DFT results

Within r²SCAN, Li2BaMg2Si2 (R-3m) is found to have a computed band gap of 0.00 eV.